Calculated properties

Compound; Case; Theory; Remark; Result
free-standing brookite TiO2(010) slab with 7 cation layers; indexed on a 9.2 × 5.4 × 5.1 Å cell, bare; r2SCAN+rVV10; not checked against measurements; "bond length averaged over cation layer 1 as counted from each of the two surfaces 1.873 angstrom; bond length averaged over cation layer 2 as counted from each of the two surfaces 1.932 angstrom; bond length averaged over cation layer 3 as counted from each of the two surfaces 1.940 angstrom; bond length averaged over cation layer 4 as counted from each of the two surfaces 1.941 angstrom"
antipolar Pbca Hf0.5Zr0.5O2 (211) slab in vacuum (3 cation layers); indexed on a 10.0 × 5.2 × 5.1 Å cell, Hf and Zr in alternate planes, bare; r2SCAN+rVV10; not checked against measurements; "bond length averaged over cation layer 1 as counted from each of the two surfaces 2.117 angstrom; bond length averaged over cation layer 2 as counted from each of the two surfaces 2.139 angstrom"
free-standing (101) slab of tetragonal (P42/nmc) HfO2 with 3 cation layers; indexed on a 3.6 × 3.6 × 5.2 Å cell, bare; r2SCAN+rVV10; not checked against measurements; "bond length averaged over cation layer 1 as counted from each of the two surfaces 2.157 angstrom; bond length averaged over cation layer 2 as counted from each of the two surfaces 2.152 angstrom"
free-standing (100) slab of tetragonal (P42/nmc) ZrO2 with 8 cation layers; indexed on a 3.6 × 3.6 × 5.2 Å cell, with 1 × (O replaced by NH) on each face per 37 Å² cell; r2SCAN+rVV10; "not checked against measurements; it may have no barrier to the lower form; only metastable"; "bond length averaged over cation layer 1 as counted from each of the two surfaces 2.131 angstrom; bond length averaged over cation layer 2 as counted from each of the two surfaces 2.155 angstrom; bond length averaged over cation layer 3 as counted from each of the two surfaces 2.187 angstrom; bond length averaged over cation layer 4 as counted from each of the two surfaces 2.171 angstrom"
freestanding 10-cation-layer (010) slab cleaved from bulk C2/m β-Ga2O3; indexed on a 12.2 × 3.0 × 5.8 Å cell, with 3 HCl taken up on each face per 69 Å² cell; r2SCAN+rVV10; "not checked against measurements; sensitive to the arrangement of H"; "average bond length in cation layer 1 from the surface with the higher vacuum level 1.955 angstrom; average bond length in cation layer 2 from the surface with the higher vacuum level 1.907 angstrom; average bond length in cation layer 3 from the surface with the higher vacuum level 1.929 angstrom; average bond length in cation layer 4 from the surface with the higher vacuum level 1.929 angstrom; average bond length in cation layer 5 from the surface with the higher vacuum level 1.930 angstrom; average bond length in cation layer 6 from the surface with the higher vacuum level 1.930 angstrom"
a free-standing (10-10) film of 12 cation layers cut from α (corundum, R-3c) Al2O3; indexed on a 4.8 × 4.8 × 13.0 Å cell, with 6 HF taken up on each face per 62 Å² cell; r2SCAN+rVV10; not checked against measurements; "bond length averaged over cation layer 1 as counted from each of the two surfaces 1.847 angstrom; bond length averaged over cation layer 2 as counted from each of the two surfaces 1.883 angstrom; bond length averaged over cation layer 3 as counted from each of the two surfaces 1.900 angstrom; bond length averaged over cation layer 4 as counted from each of the two surfaces 1.899 angstrom; bond length averaged over cation layer 5 as counted from each of the two surfaces 1.899 angstrom; bond length averaged over cation layer 6 as counted from each of the two surfaces 1.898 angstrom"